Relaxed structures from a DFT study of Hf on Al's site next to Zr on Al's site in Al2O3 (R-3c)

They can include metastable forms and reference structures, such as a clean host or a free molecule. Learned potentials proposed many of the starting structures, and made any amorphous part.

A periodic cell (Al74HfO114Zr), relaxed in DD-r2SCAN (32.2% exact exchange):
190
Lattice="4.7188 10.8976 -4.2966 7.0782 -9.5354 -4.2966 -11.797 -1.3622 -4.2966" pbc="T T T"
O -0.728 -1.474 -11.821
O 1.638 0.113 -11.814
O -0.904 1.361 -11.814
Al 0.002 -0.01 -10.988
Al 0 -2.733 -10.511
Al -2.355 1.365 -10.505
Al 2.359 1.362 -10.492
O -1.636 -5.332 -9.659
O -3.797 -4.087 -9.668
O 0.908 -4.095 -9.668
O -1.635 -2.837 -9.671
O 3.076 -2.843 -9.674
O -3.986 -1.258 -9.681
O 0.711 -1.268 -9.701
O 5.45 -1.253 -9.675
O -1.451 -0.008 -9.675
O 3.273 0.002 -9.65
O 5.461 1.25 -9.701
O -3.98 1.253 -9.659
O 0.724 1.25 -9.65
O -1.641 2.843 -9.674
O 3.08 2.834 -9.65
O -3.799 4.089 -9.66
O 0.905 4.104 -9.701
O -1.642 5.347 -9.668
Al 2.342 -1.391 -8.85
Al 4.751 2.724 -8.85
Al -0.017 2.753 -8.85
Al -0.003 -5.452 -8.827
Al -4.718 -5.443 -8.826
Al -2.369 -1.374 -8.838
Al 7.092 -1.364 -8.838
Al -4.697 2.727 -8.819
Al -2.361 6.814 -8.827
Al -2.359 -4.093 -8.358
Al 2.354 -4.116 -8.356
Al -4.71 0.006 -8.357
Al -0.045 -0.021 -8.38
Al 4.758 -0.029 -8.38
Al 9.442 0.003 -8.358
Al -2.383 4.105 -8.356
Al 2.363 4.135 -8.38
Al -4.717 -8.166 -8.345
Al -4.727 8.171 -8.345
O 1.542 -0.313 -7.554
O 4.218 1.491 -7.554
O 1.317 2.907 -7.554
O -0.918 -9.535 -7.518
O -3.081 -8.287 -7.518
O -5.445 -6.7 -7.514
O -0.73 -6.71 -7.518
O 1.439 -5.467 -7.519
O -3.273 -5.444 -7.524
O -5.442 -4.208 -7.516
O -0.727 -4.208 -7.52
O 3.991 -4.201 -7.517
O 1.631 -2.695 -7.507
O -3.083 -2.627 -7.524
O 6.362 -2.616 -7.526
O -5.575 -1.399 -7.528
O -0.94 -1.378 -7.528
O 3.81 -1.392 -7.543
O 8.534 -1.357 -7.524
O -3.088 -0.117 -7.526
O 6.381 -0.125 -7.528
O -5.424 1.484 -7.515
O -0.752 1.482 -7.543
O 8.726 1.474 -7.52
O -3.275 2.73 -7.517
O 6.236 2.76 -7.507
O -5.431 3.984 -7.509
O -0.79 4.02 -7.507
O 4.019 3.996 -7.543
O 8.733 3.979 -7.518
O -7.792 5.565 -7.516
O -3.095 5.573 -7.519
O 1.635 5.589 -7.528
O -5.633 6.808 -7.514
O -0.922 6.82 -7.52
O -3.087 8.072 -7.518
Al -7.071 -6.812 -6.677
Al -2.37 -6.809 -6.691
Al 2.354 -6.817 -6.677
Al -4.706 -2.745 -6.68
Al -0.019 -2.737 -6.688
Al 4.737 -2.737 -6.686
Al 9.448 -2.703 -6.68
Al -7.043 1.389 -6.658
Al -2.38 1.352 -6.686
Zr 2.359 1.362 -6.671
Al 7.098 1.352 -6.688
Al -4.722 5.456 -6.677
Al -0.002 5.471 -6.688
Al 4.72 5.471 -6.686
Al -2.353 9.542 -6.691
Al 2.366 -9.531 -6.215
Al -0.001 -5.455 -6.208
Al -4.727 -5.445 -6.215
Al 4.706 -5.447 -6.201
Al 2.357 -1.488 -6.223
Al -7.051 -1.366 -6.187
Al -2.38 -1.376 -6.22
Al 7.099 -1.374 -6.22
Al -4.712 2.734 -6.201
Al -9.449 2.75 -6.187
Al -0.108 2.789 -6.223
Al 4.828 2.785 -6.223
Al -2.365 6.814 -6.208
Al 2.358 6.835 -6.22
Al 7.082 6.799 -6.201
O 3.091 -8.063 -5.372
O 0.922 -6.812 -5.377
O 5.628 -6.806 -5.362
O -1.641 -5.551 -5.379
O 3.08 -5.566 -5.364
O -8.718 -3.983 -5.362
O -4 -3.977 -5.375
O 0.715 -3.991 -5.362
O 5.447 -3.992 -5.369
O 3.286 -2.786 -5.368
O -6.16 -2.729 -5.363
O -1.456 -2.731 -5.384
O -8.718 -1.471 -5.385
O -4.001 -1.48 -5.371
O 0.705 -1.496 -5.369
O 5.484 -1.519 -5.372
O 3.212 -0.132 -5.356
O -1.699 0.095 -5.372
O -8.525 1.359 -5.385
O -3.822 1.364 -5.369
O 0.638 1.37 -5.356
O 5.66 1.359 -5.369
O -6.349 2.615 -5.362
O -1.697 2.632 -5.368
O 3.226 2.848 -5.356
O -4.002 4.201 -5.364
O 0.711 4.223 -5.369
O 5.487 4.239 -5.368
O -1.455 5.462 -5.362
O 3.291 5.509 -5.372
O 0.722 6.712 -5.384
O 5.451 6.713 -5.369
O 3.078 8.29 -5.371
O 0.914 9.538 -5.375
O 7.793 -5.548 -5.342
O -6.342 0.11 -5.342
Al 4.722 -8.174 -4.531
Al -2.366 -4.073 -4.541
Al 2.35 -4.108 -4.522
Al -0.114 -0.057 -4.518
Al 4.824 -0.07 -4.518
Al -9.438 0 -4.538
Al -4.714 -0.004 -4.53
Al -2.374 4.104 -4.522
Al 2.366 4.213 -4.518
Al 4.712 8.171 -4.53
Al 2.386 -6.801 -4.059
Al 4.716 -2.753 -4.053
Al -4.725 -2.723 -4.062
Al 0 -2.736 -4.06
Al -2.384 1.378 -4.053
Hf 2.359 1.362 -4.098
Al -0.011 5.454 -4.06
Al 4.744 5.461 -4.053
Al -7.073 1.356 -4.049
O 1.642 -5.341 -3.22
O -0.917 -4.08 -3.229
O 3.805 -4.1 -3.212
O 1.638 -2.857 -3.218
O -3.093 -2.828 -3.227
O -5.439 -1.256 -3.228
O -0.784 -1.284 -3.231
O 4.021 -1.278 -3.191
O 1.334 -0.154 -3.191
O -3.284 0.005 -3.22
O -0.758 1.242 -3.191
O 4.184 1.233 -3.191
O -5.44 1.254 -3.217
O -3.095 2.84 -3.212
O 1.558 3.007 -3.191
O -0.934 4.096 -3.218
O 3.814 4.121 -3.191
O 1.638 5.406 -3.231
Al -2.384 -1.363 -2.383
Al 2.364 -1.407 -2.361
Al -0.042 2.742 -2.361
Al -0.018 -0.023 -1.89
O -1.643 -0.113 -1.066
O 0.725 1.473 -1.088
O 0.907 -1.375 -1.046

A periodic cell (Al74HfO114Zr, charge -1, net moment 1 μB), relaxed in DD-r2SCAN (32.2% exact exchange):
190
Lattice="4.7188 10.8976 -4.2966 7.0782 -9.5354 -4.2966 -11.797 -1.3622 -4.2966" pbc="T T T"
O -0.724 -1.464 -11.814
O 1.638 0.111 -11.814
O -0.926 1.369 -11.794
Al -0.001 0 -10.981
Al 0.003 -2.722 -10.506
Al -2.355 1.364 -10.497
Al 2.362 1.356 -10.514
O 0.908 -4.09 -9.666
O -1.629 -2.826 -9.659
O 3.065 -2.836 -9.682
O -3.974 -1.257 -9.678
O 0.718 -1.253 -9.677
O 5.458 -1.254 -9.689
O -1.445 -0.004 -9.669
O 3.279 -0.021 -9.709
O 5.465 1.241 -9.72
O -3.98 1.251 -9.665
O 0.723 1.251 -9.673
O -1.642 2.836 -9.673
O 3.082 2.833 -9.686
O -3.797 4.088 -9.668
O 0.916 4.088 -9.659
O -1.646 5.349 -9.657
O -1.651 -5.315 -9.61
O -3.816 -4.045 -9.606
Al 2.36 -1.366 -8.856
Al 4.728 2.701 -8.888
Al -4.745 -5.412 -8.787
Al 0.001 -5.448 -8.822
Al -2.354 -1.362 -8.828
Al 7.093 -1.371 -8.832
Al -4.708 2.722 -8.826
Al -0.006 2.729 -8.84
Al -2.36 6.819 -8.83
Al 2.352 -4.088 -8.358
Al -4.713 -0.001 -8.359
Al -0.005 -0.001 -8.365
Al 4.748 -0.043 -8.404
Al 9.445 -0.002 -8.359
Al -2.366 4.092 -8.359
Al -4.726 8.177 -8.358
Al -4.727 -8.153 -8.299
Al -2.363 -4.084 -8.33
Al 2.377 4.079 -8.348
O 4.055 1.43 -7.67
O 3.814 -1.401 -7.575
O 1.648 -0.134 -7.573
O -0.756 1.469 -7.554
O -0.744 3.973 -7.553
O 4.053 3.988 -7.583
O -0.916 -9.537 -7.525
O -3.083 -8.282 -7.498
O -5.463 -6.691 -7.469
O -0.723 -6.699 -7.509
O -3.281 -5.431 -7.477
O 1.443 -5.445 -7.515
O -5.459 -4.194 -7.498
O -0.721 -4.195 -7.508
O 3.972 -4.193 -7.506
O -3.069 -2.612 -7.503
O 1.627 -2.622 -7.526
O 6.341 -2.598 -7.513
O -5.581 -1.397 -7.537
O -0.91 -1.359 -7.52
O 8.528 -1.349 -7.513
O -3.082 -0.116 -7.523
O 6.371 -0.12 -7.536
O -5.411 1.484 -7.511
O 8.725 1.469 -7.522
O -3.268 2.729 -7.518
O 1.441 2.71 -7.541
O 6.211 2.706 -7.549
O -5.415 3.987 -7.518
O 8.707 3.977 -7.514
O 1.643 5.537 -7.49
O -7.798 5.581 -7.511
O -3.089 5.567 -7.525
O -5.627 6.818 -7.505
O -0.918 6.809 -7.519
O -3.081 8.068 -7.534
O -7.885 2.831 -7.375
Al 2.444 1.314 -6.817
Al -7.09 -6.812 -6.671
Al -2.363 -6.805 -6.67
Al 2.353 -6.814 -6.689
Al -4.706 -2.733 -6.678
Al -0.006 -2.726 -6.682
Al 4.713 -2.722 -6.685
Al 9.437 -2.694 -6.652
Al 7.109 1.336 -6.689
Al -2.376 1.353 -6.685
Al -0.036 5.437 -6.675
Al -4.717 5.454 -6.682
Al 4.744 5.472 -6.709
Al -2.351 9.54 -6.708
Al -7.039 1.411 -6.646
Al 4.835 2.726 -6.304
Al 2.373 -9.536 -6.22
Al -4.727 -5.453 -6.182
Al 0 -5.448 -6.205
Al 4.687 -5.425 -6.201
Al -7.048 -1.352 -6.212
Al -2.364 -1.368 -6.208
Al 2.358 -1.397 -6.235
Al 7.085 -1.367 -6.206
Al -4.705 2.733 -6.202
Al -0.042 2.678 -6.237
Al -2.377 6.821 -6.212
Al 2.374 6.816 -6.208
Al 7.1 6.824 -6.205
Al -9.516 2.768 -6.095
O 3.244 2.477 -5.688
O 3.174 0.009 -5.5
O 0.813 1.258 -5.493
O 3.089 -8.064 -5.375
O 0.925 -6.818 -5.39
O -1.637 -5.56 -5.369
O 3.071 -5.557 -5.367
O -8.703 -3.957 -5.378
O -3.996 -3.981 -5.355
O 0.726 -3.983 -5.374
O 5.427 -3.968 -5.354
O -6.16 -2.723 -5.372
O -1.451 -2.729 -5.385
O 3.27 -2.739 -5.376
O -8.721 -1.45 -5.394
O -3.992 -1.48 -5.366
O 0.719 -1.492 -5.377
O 5.455 -1.49 -5.376
O -1.664 0.098 -5.37
O 5.684 1.345 -5.403
O -3.814 1.355 -5.371
O -1.674 2.598 -5.377
O -3.998 4.202 -5.366
O 0.473 4.192 -5.402
O 5.474 4.19 -5.383
O -1.511 5.492 -5.351
O 3.436 5.588 -5.448
O 0.729 6.686 -5.358
O 5.516 6.736 -5.354
O 3.083 8.296 -5.37
O 0.915 9.53 -5.377
O 5.585 -6.794 -5.339
O -6.339 0.112 -5.343
O -8.518 1.377 -5.342
O -6.319 2.615 -5.327
O 7.744 -5.525 -5.231
Al 4.76 -0.019 -4.569
Al 4.709 -8.177 -4.52
Al -2.35 -4.089 -4.53
Al 2.353 -4.086 -4.531
Al -9.456 0.009 -4.539
Al -4.715 -0.007 -4.532
Al -0.041 -0.037 -4.527
Zr 2.341 3.979 -4.532
Al -2.365 4.089 -4.532
Al 4.722 8.169 -4.53
Al 2.369 -6.808 -4.072
Al -4.716 -2.733 -4.059
Al 0 -2.721 -4.066
Al 4.705 -2.718 -4.057
Al -2.374 1.365 -4.063
Hf 2.378 1.486 -4.083
Al 4.754 5.485 -4.063
Al -7.075 1.359 -4.047
Al -0.04 5.464 -4.025
O -0.904 -4.071 -3.265
O 1.653 -5.338 -3.23
O 3.805 -4.082 -3.216
O -3.09 -2.85 -3.216
O 1.639 -2.841 -3.226
O -5.433 -1.263 -3.235
O -0.781 -1.281 -3.236
O 3.99 -1.237 -3.234
O 1.309 -0.107 -3.153
O -3.28 -0.004 -3.222
O -5.437 1.248 -3.217
O -0.758 1.256 -3.207
O 4.202 1.26 -3.194
O -3.101 2.835 -3.224
O -0.966 4.1 -3.188
O 1.53 5.437 -3.072
O 1.487 2.915 -2.902
Al -2.376 -1.373 -2.386
Al 2.347 -1.365 -2.383
Al -0.115 2.723 -2.287
Al -0.021 -0.017 -1.884
O -1.652 -0.109 -1.067
O 0.907 -1.373 -1.04
O 0.663 1.455 -1

A periodic cell (Al74HfO114Zr, charge +1, net moment 1 μB), relaxed in r2SCAN:
190
Lattice="4.7594 10.9914 -4.332 7.1392 -9.6175 -4.332 -11.8986 -1.3739 -4.332" pbc="T T T"
O -0.734 -1.488 -11.92
O 1.653 0.115 -11.91
O -0.912 1.373 -11.911
Al 0 -0.011 -11.086
Al -0.002 -2.758 -10.595
Al -2.38 1.377 -10.591
Al 2.379 1.374 -10.584
O -3.832 -4.125 -9.751
O -1.651 -2.862 -9.752
O 3.107 -2.868 -9.752
O -4.028 -1.268 -9.76
O 0.716 -1.275 -9.776
O 5.498 -1.267 -9.755
O -1.467 -0.007 -9.755
O 5.504 1.257 -9.776
O -1.658 2.865 -9.752
O 0.917 4.138 -9.776
O -1.648 -5.378 -9.74
O 0.918 -4.127 -9.746
O 3.296 0.003 -9.722
O -4.022 1.262 -9.74
O 0.734 1.265 -9.722
O 3.108 2.853 -9.722
O -3.833 4.122 -9.738
O -1.654 5.389 -9.746
Al -4.76 -5.49 -8.902
Al -0.002 -5.495 -8.901
Al -2.395 -1.39 -8.915
Al 2.363 -1.411 -8.932
Al 7.159 -1.379 -8.915
Al -4.738 2.751 -8.891
Al -0.025 2.78 -8.932
Al 4.799 2.752 -8.932
Al -2.379 6.87 -8.901
Al -0.064 -0.022 -8.459
Al 4.81 -0.045 -8.459
Al 2.392 4.187 -8.459
Al -4.76 -8.236 -8.406
Al -2.381 -4.127 -8.426
Al 2.374 -4.149 -8.421
Al -4.749 0.008 -8.422
Al 9.522 0.001 -8.426
Al -2.401 4.14 -8.421
Al -4.767 8.24 -8.406
O -0.927 -9.617 -7.578
O -3.107 -8.359 -7.578
O -5.492 -6.757 -7.575
O -0.736 -6.768 -7.579
O -3.302 -5.491 -7.588
O 1.451 -5.51 -7.579
O -5.49 -4.241 -7.58
O -0.734 -4.243 -7.582
O 4.025 -4.235 -7.577
O 1.645 -2.701 -7.57
O -3.112 -2.647 -7.588
O 6.415 -2.638 -7.589
O -5.638 -1.401 -7.589
O -0.946 -1.388 -7.59
O 3.834 -1.393 -7.595
O 8.606 -1.372 -7.588
O 1.553 -0.291 -7.616
O -3.113 -0.116 -7.589
O 6.433 -0.126 -7.59
O -5.473 1.496 -7.575
O -0.745 1.497 -7.595
O 4.233 1.49 -7.616
O 8.8 1.486 -7.582
O -3.301 2.753 -7.577
O 6.275 2.776 -7.57
O 1.351 2.921 -7.616
O -5.479 4.015 -7.569
O -0.783 4.046 -7.57
O 4.048 4.017 -7.595
O 8.805 4.012 -7.579
O -7.861 5.609 -7.58
O -3.118 5.619 -7.579
O 1.65 5.634 -7.59
O -5.682 6.866 -7.575
O -0.928 6.878 -7.582
O -3.114 8.142 -7.579
Al -2.39 -6.865 -6.754
Zr 2.379 1.374 -6.825
Al -2.371 9.623 -6.754
Al -7.134 -6.871 -6.734
Al 2.375 -6.875 -6.734
Al -4.748 -2.766 -6.739
Al -0.022 -2.761 -6.746
Al 4.777 -2.761 -6.743
Al 9.528 -2.729 -6.739
Al -7.096 1.414 -6.703
Al -2.401 1.364 -6.743
Al 7.16 1.361 -6.746
Al -4.762 5.501 -6.734
Al -0.001 5.52 -6.746
Al 4.761 5.518 -6.743
Al 2.388 -9.614 -6.263
Al -4.767 -5.49 -6.263
Al 0.002 -5.498 -6.259
Al 2.376 -1.503 -6.263
Al -2.402 -1.386 -6.272
Al 7.159 -1.387 -6.272
Al -0.11 2.815 -6.263
Al 4.872 2.809 -6.263
Al -2.383 6.868 -6.259
Al 2.38 6.894 -6.272
Al 4.743 -5.491 -6.247
Al -7.107 -1.382 -6.228
Al -9.529 2.779 -6.228
Al -4.748 2.759 -6.247
Al 7.143 6.853 -6.247
O 3.114 -8.133 -5.414
O 0.93 -6.867 -5.42
O 5.674 -6.867 -5.406
O -1.653 -5.597 -5.423
O 3.106 -5.612 -5.406
O 7.86 -5.6 -5.391
O -8.79 -4.018 -5.406
O -4.033 -4.01 -5.42
O 0.723 -4.019 -5.408
O 5.491 -4.023 -5.412
O -6.213 -2.754 -5.408
O 3.314 -2.798 -5.405
O -1.465 -2.748 -5.428
O -8.791 -1.481 -5.431
O -4.036 -1.49 -5.419
O 0.718 -1.498 -5.412
O 5.522 -1.526 -5.423
O 3.209 -0.073 -5.409
O -6.4 0.114 -5.391
O -1.703 0.102 -5.423
O -8.602 1.371 -5.431
O -3.85 1.376 -5.412
O 0.711 1.378 -5.409
O 5.697 1.371 -5.412
O -6.405 2.64 -5.406
O -1.701 2.65 -5.405
O 3.217 2.816 -5.409
O -4.034 4.237 -5.406
O 0.723 4.248 -5.412
O 5.524 4.269 -5.405
O -1.463 5.504 -5.408
O 3.319 5.545 -5.423
O 0.732 6.763 -5.428
O 5.496 6.767 -5.412
O 3.107 8.361 -5.419
O 0.923 9.618 -5.42
Al 4.758 -8.245 -4.569
Al -2.386 -4.102 -4.583
Al 2.371 -4.143 -4.559
Al -0.115 -0.058 -4.567
Al 4.866 -0.07 -4.567
Al -9.519 0 -4.571
Al -4.755 -0.003 -4.57
Al -2.394 4.139 -4.559
Al 2.386 4.249 -4.567
Al 4.754 8.24 -4.57
Al 2.406 -6.861 -4.089
Al 0.002 -2.762 -4.09
Al 4.757 -2.778 -4.082
Al -4.763 -2.745 -4.094
Al -7.133 1.369 -4.074
Al -2.405 1.39 -4.082
Hf 2.379 1.374 -4.063
Al -0.014 5.5 -4.09
Al 4.785 5.509 -4.082
O -0.924 -4.117 -3.257
O -3.116 -2.852 -3.256
O -5.485 -1.265 -3.256
O -0.775 -1.287 -3.257
O 1.652 5.435 -3.257
O 1.654 -5.389 -3.245
O 3.836 -4.134 -3.237
O 1.652 -2.878 -3.243
O 4.048 -1.275 -3.23
O 1.371 -0.137 -3.213
O -3.308 0.005 -3.248
O -5.486 1.264 -3.243
O -0.749 1.252 -3.23
O 4.191 1.256 -3.213
O -3.119 2.865 -3.237
O 1.575 3.002 -3.213
O -0.939 4.13 -3.243
O 3.838 4.143 -3.23
Al -2.402 -1.376 -2.407
Al 2.392 -1.432 -2.371
Al -0.057 2.765 -2.371
Al -0.023 -0.025 -1.896
O 0.919 -1.385 -1.059
O -1.659 -0.112 -1.076
O 0.733 1.483 -1.099

A periodic cell (Al74HfO114Zr), relaxed in r2SCAN:
190
Lattice="4.7594 10.9914 -4.332 7.1392 -9.6175 -4.332 -11.8986 -1.3739 -4.332" pbc="T T T"
O -0.734 -1.487 -11.918
O 1.652 0.114 -11.912
O -0.912 1.373 -11.912
Al 0.002 -0.01 -11.081
Al 0 -2.757 -10.596
Al -2.375 1.376 -10.589
Al 2.379 1.374 -10.575
O -1.649 -2.862 -9.751
O 3.103 -2.867 -9.753
O -4.021 -1.268 -9.76
O 0.717 -1.278 -9.78
O 5.497 -1.264 -9.755
O -1.464 -0.008 -9.755
O 5.507 1.26 -9.78
O -1.655 2.867 -9.753
O 0.913 4.139 -9.78
O -1.65 -5.378 -9.739
O -3.83 -4.122 -9.748
O 0.916 -4.13 -9.748
O 3.302 0.001 -9.73
O -4.015 1.263 -9.738
O 0.729 1.261 -9.73
O 3.107 2.859 -9.73
O -3.832 4.124 -9.74
O -1.656 5.393 -9.747
Al -4.759 -5.49 -8.901
Al -0.003 -5.499 -8.902
Al -2.389 -1.386 -8.912
Al 2.363 -1.402 -8.925
Al 7.153 -1.376 -8.912
Al 4.791 2.748 -8.925
Al -4.738 2.751 -8.893
Al -0.017 2.775 -8.925
Al -2.382 6.873 -8.902
Al -4.757 -8.236 -8.412
Al 2.374 -4.151 -8.422
Al -2.38 -4.128 -8.425
Al -4.751 0.006 -8.423
Al -0.045 -0.02 -8.447
Al 4.798 -0.029 -8.447
Al 9.523 0.003 -8.425
Al -2.402 4.14 -8.422
Al 2.384 4.17 -8.447
Al -4.768 8.242 -8.412
O -0.926 -9.618 -7.58
O -3.108 -8.359 -7.58
O -5.492 -6.758 -7.576
O -0.736 -6.767 -7.58
O -3.301 -5.491 -7.586
O 1.451 -5.513 -7.58
O -5.488 -4.245 -7.578
O -0.733 -4.244 -7.582
O 4.025 -4.238 -7.579
O 1.646 -2.716 -7.569
O -3.11 -2.649 -7.586
O 6.417 -2.638 -7.588
O -5.625 -1.41 -7.59
O -0.947 -1.389 -7.59
O 3.842 -1.404 -7.605
O 8.607 -1.368 -7.586
O 1.557 -0.312 -7.614
O -3.114 -0.118 -7.588
O 6.435 -0.126 -7.59
O -5.471 1.497 -7.577
O -0.758 1.495 -7.605
O 4.25 1.504 -7.614
O 8.801 1.487 -7.582
O -3.304 2.754 -7.579
O 6.287 2.783 -7.569
O 1.331 2.929 -7.614
O -5.478 4.018 -7.571
O 4.053 4.029 -7.605
O 8.807 4.013 -7.58
O -0.796 4.053 -7.569
O -7.859 5.613 -7.578
O -3.121 5.621 -7.58
O 1.65 5.636 -7.59
O -5.681 6.867 -7.576
O -0.93 6.878 -7.582
O -3.114 8.141 -7.58
Al -7.132 -6.871 -6.734
Al -2.39 -6.868 -6.749
Al 2.374 -6.876 -6.734
Al -4.747 -2.768 -6.737
Al -0.019 -2.761 -6.745
Al 4.777 -2.76 -6.743
Al 9.529 -2.727 -6.737
Al -7.105 1.4 -6.715
Al -2.4 1.364 -6.743
Zr 2.379 1.374 -6.729
Al 7.159 1.364 -6.745
Al -4.763 5.503 -6.734
Al -0.002 5.517 -6.745
Al 4.76 5.517 -6.743
Al -2.374 9.624 -6.749
Al 2.386 -9.613 -6.264
Al -4.768 -5.492 -6.264
Al -0.001 -5.502 -6.257
Al 4.747 -5.494 -6.25
Al 2.377 -1.498 -6.271
Al -2.401 -1.387 -6.269
Al 7.16 -1.385 -6.269
Al -4.753 2.757 -6.25
Al -0.107 2.811 -6.271
Al 4.867 2.808 -6.271
Al -2.385 6.872 -6.257
Al 2.378 6.893 -6.269
Al 7.143 6.858 -6.25
Al -7.113 -1.378 -6.236
Al -9.53 2.773 -6.236
O 3.118 -8.133 -5.416
O 0.93 -6.871 -5.421
O 5.677 -6.865 -5.407
O -1.655 -5.599 -5.423
O 3.107 -5.614 -5.408
O 7.861 -5.596 -5.387
O -8.793 -4.017 -5.407
O -4.034 -4.011 -5.419
O 0.721 -4.026 -5.406
O 5.494 -4.025 -5.413
O -6.213 -2.752 -5.407
O -1.468 -2.755 -5.429
O 3.314 -2.809 -5.411
O -8.792 -1.484 -5.428
O -4.035 -1.493 -5.416
O 0.711 -1.508 -5.413
O 5.53 -1.531 -5.417
O 3.238 -0.131 -5.399
O -6.397 0.111 -5.387
O -1.712 0.097 -5.417
O -8.598 1.371 -5.428
O -3.854 1.376 -5.413
O 0.647 1.383 -5.399
O 5.709 1.37 -5.413
O -6.404 2.637 -5.407
O -1.711 2.655 -5.411
O 3.253 2.87 -5.399
O -4.036 4.237 -5.408
O 0.717 4.259 -5.413
O 5.534 4.275 -5.411
O -1.468 5.509 -5.406
O 3.319 5.555 -5.417
O 0.728 6.77 -5.428
O 5.497 6.771 -5.413
O 3.104 8.362 -5.416
O 0.922 9.62 -5.419
Al 4.762 -8.244 -4.57
Al -2.386 -4.109 -4.58
Al 2.371 -4.143 -4.561
Al -0.111 -0.056 -4.558
Al 4.862 -0.068 -4.558
Al -9.519 0 -4.579
Al -4.755 -0.004 -4.569
Al -2.394 4.139 -4.561
Al 2.386 4.245 -4.558
Al 4.753 8.241 -4.569
Al 2.407 -6.86 -4.09
Al 0 -2.759 -4.091
Al 4.757 -2.777 -4.084
Al -4.765 -2.746 -4.093
Al -7.135 1.368 -4.08
Al -2.404 1.389 -4.084
Hf 2.379 1.374 -4.127
Al -0.011 5.5 -4.091
Al 4.784 5.508 -4.084
O -0.925 -4.115 -3.256
O -3.12 -2.853 -3.254
O -5.485 -1.266 -3.254
O -0.789 -1.294 -3.258
O 1.653 5.452 -3.258
O 1.656 -5.386 -3.247
O 3.838 -4.136 -3.239
O 1.652 -2.881 -3.245
O 4.056 -1.289 -3.217
O 1.347 -0.153 -3.22
O -3.312 0.005 -3.246
O 4.218 1.243 -3.22
O -5.487 1.264 -3.244
O -0.765 1.253 -3.217
O -3.122 2.865 -3.239
O 1.573 3.031 -3.22
O -0.942 4.131 -3.245
O 3.847 4.157 -3.217
Al -2.404 -1.375 -2.405
Al 2.385 -1.418 -2.383
Al -0.041 2.764 -2.383
Al -0.017 -0.022 -1.904
O 0.915 -1.386 -1.055
O -1.657 -0.114 -1.075
O 0.73 1.486 -1.097
